Computed values

Formula & Space group & System & Method & Remark & Energy of formation [eV] \\
\hline
PdBaP & P2$_1$3, #198 & Va$_{P}^{×}$ defect, 24-atom cell, μ$_i$ = μ$_i$(pure element) & r2SCAN+SOC & doubtful: it includes the strain energy of another functional's geometry & 2.9 \\
Cd$_3$PbSeTe$_3$ & Pmm2, #25 & Se$_{Te}^{×}$ defect (next to 3 Cd and 1 Pb), 32-atom cell, μ$_i$ = μ$_i$(pure element) & HSE06 & - & -0.3 \\
SnGe$_2$Si$_3$N$_8$ & R3m, #160 & Va$_{N}^{×}$ defect (next to 3 Si and 1 Sn), 28-atom cell, μ$_i$ = μ$_i$(pure element) & PET-OMAD-S+D3(BJ) (machine-learned potential) & - & 2.2 \\
Cu$_3$Pd$_{13}$ & Amm2, #38 & Pd$_{Cu}^{×}$ defect (next to 2 Cu and 10 Pd), 32-atom supercell, Pd-rich conditions & HSE06 & doubtful: it includes the strain energy of another functional's geometry & 0.0 \\
WNbTiN$_3$ & P$\bar{6}$, #174 & Va$_{Nb}^{×}$ defect, 36-atom cell, μ$_i$ = μ$_i$(pure element) & r2SCAN & - & 3.7 \\
Pd2AgCu5 & I4/mmm & neutral Ag-on-Cu antisite (next to 2 Ag, 6 Cu and 4 Pd), 32-atom cell, from the pure elements & PET-MAD-S 1.6 (machine-learned potential) & - & 0.3 \\
In4NP3 & Amm2 & neutral N vacancy, 32-atom cell, from the pure elements & r2SCAN & - & 0.8 \\
InCa$_5$ & P4/mmm, #123 & Va$_{Ca}^{×}$ defect (site 2 of 3), 24-atom supercell, Ca-rich conditions & PET-OMAD-S (machine-learned potential) & - & 1.4 \\
AlMg$_3$Sr$_4$ & P4/mmm, #123 & Mg$_{Sr}^{×}$ defect (8-fold site), 32-atom cell, μ$_i$ = μ$_i$(pure element) & AM05 & doubtful: it includes the strain energy of another functional's geometry & 0.8 \\
CaPtN & P42/mmc & neutral Ca vacancy, 24-atom cell, from the pure elements & LDA & doubtful: it includes the strain energy of another functional's geometry & 4.6 \\
Cu$_4$Y$_4$K$_2$Se$_9$ & C2/m, #12 & Va$_{Cu}^{×}$ defect (5-fold site), 38-atom cell, μ$_i$ = μ$_i$(pure element) & SevenNet-0 (machine-learned potential) & - & 0.0 \\
ZnHgCd$_4$S$_6$ & P3m1, #156 & Li$_{i}^{×}$ defect, 36-atom cell, μ$_i$ = μ$_i$(pure element) & PBEsol+D3 & doubtful: it includes the strain energy of another functional's geometry & -0.8 \\
VHf$_3$C$_2$As$_2$ & P3m1, #156 & neutral vanadium-on-Hf antisite (site 2 of 3), 32-atom cell, μ$_i$ = μ$_i$(pure element) & HSE06 & doubtful: it includes the strain energy of another functional's geometry & 1.4 \\
K$_4$H$_3$Cl & Cmmm, #65 & Va$_{H}^{×}$ defect (site 1 of 2), 48-atom cell, μ$_i$ = μ$_i$(pure element) & PBEsol & - & 1.0 \\
HgGeF$_6$ & R$\bar{3}$, #148 & Li$_{i}^{×}$ defect, 32-atom cell, μ$_i$ = μ$_i$(pure element) & r2SCAN+rVV10 & doubtful: it includes the strain energy of another functional's geometry & -3.1 \\
ZnLi$_4$N$_2$ & R$\bar{3}$m, #166 & Va$_{N}^{×}$ defect, 28-atom cell, μ$_i$ = μ$_i$(pure element) & r2SCAN & - & 2.5 \\
BeSr$_2$P$_2$ & Cmc2$_1$, #36 & Be$_{i}^{×}$ defect, 30-atom cell, μ$_i$ = μ$_i$(pure element) & r2SCAN+D4+SOC & doubtful: it includes the strain energy of another functional's geometry & 1.5 \\
CuNaRbP & P2$_1$/m, #11 & Cu$_{Na}^{×}$ defect, 32-atom cell, μ$_i$ = μ$_i$(pure element) & r2SCAN & - & 1.1 \\
Co5Ni3Si4 & Pm & neutral Ni vacancy (site 2 of 3), 24-atom cell, from the pure elements & r2SCAN & - & 1.2 \\
CaP2N4 & Cc & neutral N vacancy (site 2 of 4), 28-atom cell, from the pure elements & BEEF-vdW & doubtful: it includes the strain energy of another functional's geometry & 2.9 \\
HgCd$_2$SeTe$_2$ & P3m1, #156 & Hg$_{Cd}^{×}$ defect (next to 4 Te), 36-atom cell, μ$_i$ = μ$_i$(pure element) & r2SCAN+D3(BJ)+SOC & doubtful: it includes the strain energy of another functional's geometry & 0.6 \\
Nb$_4$Ta$_4$CN$_3$ & P3m1, #156 & C$_{i}^{×}$ defect, 48-atom cell, μ$_i$ = μ$_i$(pure element) & PBEsol & - & -0.6 \\
Zn$_3$CdMgO$_5$ & Cm, #8 & Va$_{O}^{×}$ defect (site 4 of 5), 30-atom cell, μ$_i$ = μ$_i$(pure element) & PBEsol & - & 3.3 \\
Ba2TaAs3 & Cmcm & neutral As-on-Ta antisite, 24-atom cell, from the pure elements & PET-OMat-S (machine-learned potential) & - & 2.4 \\
HfCrCN & Cm, #8 & Va$_{Cr}^{×}$ defect, 32-atom cell, μ$_i$ = μ$_i$(pure element) & r2SCAN+rVV10 & doubtful: it includes the strain energy of another functional's geometry & 4.7 \\
MgSr$_8$Ba$_2$ & P4/mmm, #123 & Va$_{Sr}^{×}$ defect (site 2 of 3), 33-atom cell, μ$_i$ = μ$_i$(pure element) & PET-MAD-S 1.6 (machine-learned potential) & - & 0.9 \\
MgSe$_2$ & Pnnm, #58 & Mg$_{i}^{×}$ defect, 24-atom supercell, Se-rich conditions & r2SCAN & - & 2.4 \\
AgTlS & Pnma & neutral Tl interstitial, 24-atom cell, from the pure elements & r2SCAN & - & 1.4 \\
Mn2FeC6N6 & P-31m & neutral Mn vacancy, 30-atom cell, from the pure elements & PET-OMat-S (machine-learned potential) & - & 1.6 \\
InB$_4$PSb$_4$ & I$\bar{4}$, #82 & In$_{i}^{×}$ defect, 30-atom cell, μ$_i$ = μ$_i$(pure element) & HSE06 & doubtful: it includes the strain energy of another functional's geometry & 4.8 \\
Al$_4$Cu$_2$Rh & Cmmm, #65 & Al$_{Rh}^{×}$ defect, 42-atom cell, μ$_i$ = μ$_i$(pure element) & PBEsol & doubtful & 3.0 \\
Ga$_3$B$_5$N$_4$As$_4$ & Cm, #8 & As$_{Ga}^{×}$ defect (next to 2 N), 32-atom cell, μ$_i$ = μ$_i$(pure element) & HSE06 & doubtful: it includes the strain energy of another functional's geometry & 1.5 \\